[HSE06 on r²SCAN geometries] amorphous Ga-Zn-O with Ga:Zn = 1:5, H atom (neighbours Zn at 1.77 Å (which has 4 O), Zn at 1.83 Å (3 O); nearest O at 2.49 and 2.50 Å) with the most spin in its sphere at interstitial H (charge 0; as H on metal; nearest metals Zn at 1.8 Å, Zn at 1.8 Å, Zn at 2.6 Å, Zn at 2.7 Å and Zn at 3.1 Å) (remark: a learned potential made the glass; the structure isn't a minimum in HSE06; this form is never the stable one in HSE06): spin-up minus spin-down s-electron count in the atomic PAW sphere = 0.209 electrons
[HSE06 on r²SCAN geometries] non-crystalline In–Ga–Zn oxide with [In]:[Ga]:[Zn] = 5:1:6, O atom (neighbours Zn at 2.00 Å (which has 5 O), Zn at 2.00 Å (4 O), Zn at 2.07 Å (4 O), In at 2.12 Å (3 O); 4.07 Å from the defect) at an O vacancy holding one H (charge 0; as H on metal; the missing O was bonded to 2 In and 2 Zn; nearest metals Zn at 1.9 Å, Zn at 2.1 Å, In at 2.1 Å, In at 2.3 Å and In at 3.7 Å) (remark: a learned potential made the glass; this form is never the stable one in HSE06): spin-up minus spin-down s-electron count in the atomic PAW sphere = 0.003 electrons, n_p↑ − n_p↓ within the atomic PAW sphere = 0.068 electrons
[DFT (r2SCAN)] amorphous Ga-Zn-O with Ga:Zn = 2:1, Ga atom (neighbours O at 1.82, 1.84 and 1.88 Å; nearest metal Ga at 2.80 Å; 1.48 Å from the defect) at an O vacancy (charge +1; the missing O was bonded to 3 Ga; nearest metals Ga at 1.5 Å, Ga at 2.0 Å, Ga at 2.9 Å, Zn at 3.4 Å and Ga at 3.5 Å) (remark: a learned potential made the glass; this form is never the stable one in HSE06): spin-up minus spin-down s-electron count in the atomic PAW sphere = 0.051 electrons, n_p↑ − n_p↓ within the atomic PAW sphere = 0.082 electrons, d-orbital spin population in the atom's PAW sphere = 0.014 electrons
[DFT (r2SCAN)] a-InGaZnO4, Ga atom (neighbours O at 1.78, 1.85 and 1.87 Å; nearest metal Zn at 2.81 Å; 1.7 Å from the defect) with the most spin in its sphere at an O vacancy (charge +1; the missing O was bonded to 2 In, 1 Ga and 1 Zn; nearest metals Ga at 1.7 Å, In at 2.4 Å, Zn at 2.6 Å, In at 2.8 Å and Zn at 3.2 Å) (remark: a learned potential made the glass; this form is never the stable one in HSE06): spin-up minus spin-down s-electron count in the atomic PAW sphere = 0.082 electrons, n_p↑ − n_p↓ within the atomic PAW sphere = 0.093 electrons, d-orbital spin population in the atom's PAW sphere = 0.008 electrons
[HSE06 on r²SCAN geometries] amorphous Ga-Zn oxide (Ga:Zn = 5:1), Ga atom (neighbours O at 1.84, 1.85, 1.90 and 2.28 Å; nearest metal Ga at 2.96 Å; 2.5 Å from the defect) with the most spin in its sphere at an O vacancy (charge +1; the missing O was bonded to 2 Ga and 1 Zn; nearest metals Ga at 1.7 Å, Ga at 2.5 Å, Zn at 2.8 Å, Ga at 3.4 Å and Ga at 3.6 Å) (remark: a learned potential made the glass; it may ionize in a larger cell; this form is never the stable one in HSE06): spin-up minus spin-down s-electron count in the atomic PAW sphere = 0.088 electrons, n_p↑ − n_p↓ within the atomic PAW sphere = 0.064 electrons, d-orbital spin population in the atom's PAW sphere = 0.008 electrons
[HSE06 on r²SCAN geometries] non-crystalline In–Ga–Zn oxide with [In]:[Ga]:[Zn] = 1:3:6, Zn atom (neighbours O at 1.94, 1.96 and 2.10 Å; nearest metal In at 2.94 Å; 4.8 Å from the defect) with the most spin in its sphere at an O vacancy holding one H (charge 0; as H on metal; the missing O was bonded to 1 In and 2 Zn; nearest metals Zn at 1.8 Å, In at 2.2 Å, Zn at 2.5 Å, Zn at 2.8 Å and Zn at 3.0 Å) (remark: a learned potential made the glass; it may ionize in a larger cell; this form is never the stable one in HSE06): spin-up minus spin-down s-electron count in the atomic PAW sphere = 0.074 electrons, n_p↑ − n_p↓ within the atomic PAW sphere = 0.053 electrons, d-orbital spin population in the atom's PAW sphere = -0.001 electrons
[DFT (r2SCAN)] amorphous In-Ga-Zn oxide (In:Ga:Zn = 2:3:1), Ga atom (neighbours O at 1.81, 1.82 and 1.83 Å; nearest metal Ga at 2.75 Å; 1.76 Å from the defect) at an O vacancy (charge +1; the missing O was bonded to 2 Ga and 1 Zn; nearest metals Ga at 1.8 Å, Ga at 1.8 Å, Zn at 2.7 Å, Ga at 3.5 Å and Zn at 3.5 Å) (remark: a learned potential made the glass; this form is never the stable one in HSE06): spin-up minus spin-down s-electron count in the atomic PAW sphere = 0.033 electrons, n_p↑ − n_p↓ within the atomic PAW sphere = 0.073 electrons, d-orbital spin population in the atom's PAW sphere = 0.015 electrons
[DFT (r2SCAN)] non-crystalline In–Ga–Zn oxide with [In]:[Ga]:[Zn] = 2:1:2, O atom (neighbours Ga at 2.00 Å (which has 5 O), In at 2.15 Å (4 O), In at 2.28 Å (6 O), In at 2.41 Å (6 O); 3.18 Å from the defect) at an O vacancy (charge +1; the missing O was bonded to 2 In and 1 Ga; nearest metals In at 1.7 Å, In at 2.1 Å, Ga at 2.1 Å, Ga at 3.2 Å and Zn at 3.4 Å) (remark: a learned potential made the glass; it may ionize in a larger cell; this form is never the stable one in HSE06): spin-up minus spin-down s-electron count in the atomic PAW sphere = 0.006 electrons, n_p↑ − n_p↓ within the atomic PAW sphere = 0.062 electrons
[HSE06 on r²SCAN geometries] amorphous Ga-Zn-O with Ga:Zn = 1:2, O atom (neighbours Ga at 1.87 Å (which has 4 O), Ga at 1.89 Å (4 O), Ga at 2.00 Å (4 O); 2.35 Å from the defect) at an O vacancy (charge +1; the missing O was bonded to 1 Ga and 2 Zn; nearest metals Ga at 1.7 Å, Zn at 1.9 Å, Zn at 2.3 Å, Ga at 3.0 Å and Ga at 3.5 Å) (remark: a learned potential made the glass; this form is never the stable one in HSE06): spin-up minus spin-down s-electron count in the atomic PAW sphere = 0.010 electrons, n_p↑ − n_p↓ within the atomic PAW sphere = 0.078 electrons
[LAK on r²SCAN geometries] non-crystalline In–Ga–Zn oxide with [In]:[Ga]:[Zn] = 1:3:2, Ga atom (neighbours O at 1.79, 1.79 and 1.83 Å; nearest metal In at 2.90 Å; 2.42 Å from the defect) at an O vacancy (charge +1; the missing O was bonded to 2 Ga and 1 Zn; nearest metals Zn at 2.0 Å, Ga at 2.3 Å, Ga at 2.4 Å, Ga at 3.0 Å and In at 3.4 Å) (remark: a learned potential made the glass; this form is never the stable one in HSE06): spin-up minus spin-down s-electron count in the atomic PAW sphere = 0.042 electrons, n_p↑ − n_p↓ within the atomic PAW sphere = 0.065 electrons, d-orbital spin population in the atom's PAW sphere = 0.017 electrons
[DFT (r2SCAN)] non-crystalline In–Ga–Zn oxide with [In]:[Ga]:[Zn] = 1:1:4, Zn atom (neighbours O at 1.97, 2.02, 2.03, 2.22 and 2.35 Å; H at 1.88 Å; nearest metal Zn at 2.99 Å; 1.88 Å from the defect) at interstitial H (charge 0; as H on metal; nearest metals Zn at 1.8 Å, Zn at 1.9 Å, Zn at 2.9 Å, Zn at 2.9 Å and Ga at 3.2 Å) (remark: a learned potential made the glass; this form is never the stable one in HSE06): spin-up minus spin-down s-electron count in the atomic PAW sphere = -0.008 electrons, n_p↑ − n_p↓ within the atomic PAW sphere = -0.004 electrons, d-orbital spin population in the atom's PAW sphere = 0.047 electrons
[DFT (r2SCAN)] non-crystalline In–Ga–Zn oxide with [In]:[Ga]:[Zn] = 1:2:1, In atom (neighbours O at 2.13, 2.13, 2.21, 2.21, 2.27 and 2.32 Å; nearest metal Ga at 3.04 Å; 3.41 Å from the defect) at an O vacancy (charge +1; the missing O was bonded to 1 In, 1 Ga and 1 Zn; nearest metals Ga at 1.9 Å, Zn at 2.0 Å, In at 2.6 Å, In at 3.1 Å and Ga at 3.4 Å) (remark: a learned potential made the glass; this form is never the stable one in HSE06): spin-up minus spin-down s-electron count in the atomic PAW sphere = 0.002 electrons, n_p↑ − n_p↓ within the atomic PAW sphere = -0.001 electrons, d-orbital spin population in the atom's PAW sphere = 0.000 electrons
[DFT (r2SCAN)] non-crystalline In–Ga–Zn oxide with [In]:[Ga]:[Zn] = 1:1:2, Ga atom (neighbours O at 1.82, 1.86 and 1.86 Å; nearest metal Zn at 2.88 Å; 1.59 Å from the defect) with the most spin in its sphere at an O vacancy (charge +1; the missing O was bonded to 1 Ga and 3 Zn; nearest metals Ga at 1.6 Å, Zn at 2.0 Å, Zn at 2.1 Å, Zn at 2.3 Å and Zn at 3.3 Å) (remark: a learned potential made the glass; this form is never the stable one in HSE06): spin-up minus spin-down s-electron count in the atomic PAW sphere = 0.062 electrons, n_p↑ − n_p↓ within the atomic PAW sphere = 0.090 electrons, d-orbital spin population in the atom's PAW sphere = 0.011 electrons
[HSE06 on r²SCAN geometries] amorphous In-Ga-O with In:Ga = 1:1, In atom (neighbours O at 2.05, 2.05, 2.10, 2.19 and 2.58 Å; nearest metal Ga at 3.18 Å; 4.23 Å from the defect) at an O vacancy (charge +1; the missing O was bonded to 3 In and 1 Ga; nearest metals In at 1.9 Å, In at 2.1 Å, Ga at 2.4 Å, In at 2.6 Å and In at 3.8 Å) (remark: a learned potential made the glass; this form is never the stable one in HSE06): spin-up minus spin-down s-electron count in the atomic PAW sphere = 0.003 electrons, n_p↑ − n_p↓ within the atomic PAW sphere = 0.004 electrons, d-orbital spin population in the atom's PAW sphere = 0.001 electrons
[DFT (r2SCAN)] amorphous In-Zn oxide (In:Zn = 1:3), Zn atom (neighbours O at 1.91, 1.98, 1.99 and 2.05 Å; H at 2.24 Å; nearest metal Zn at 2.70 Å; 2.24 Å from the defect) at interstitial H (charge 0; as H on metal; nearest metals Zn at 1.7 Å, Zn at 2.0 Å, Zn at 2.2 Å, Zn at 2.7 Å and Zn at 2.8 Å) (remark: a learned potential made the glass; the structure isn't a minimum in HSE06; this form is never the stable one in HSE06): spin-up minus spin-down s-electron count in the atomic PAW sphere = -0.004 electrons, n_p↑ − n_p↓ within the atomic PAW sphere = -0.004 electrons, d-orbital spin population in the atom's PAW sphere = 0.005 electrons
[LAK on r²SCAN geometries] non-crystalline In–Ga–Zn oxide with [In]:[Ga]:[Zn] = 3:1:1, In atom (neighbours O at 2.08, 2.11, 2.14, 2.16 and 2.27 Å; nearest metal Ga at 3.04 Å; 2.88 Å from the defect) at interstitial H (charge 0; as H on metal; nearest metals Zn at 1.7 Å, Zn at 2.0 Å, In at 2.9 Å, In at 3.0 Å and In at 3.2 Å) (remark: a learned potential made the glass; the structure isn't a minimum in HSE06; this form is never the stable one in HSE06): spin-up minus spin-down s-electron count in the atomic PAW sphere = -0.002 electrons, n_p↑ − n_p↓ within the atomic PAW sphere = -0.003 electrons, d-orbital spin population in the atom's PAW sphere = 0.000 electrons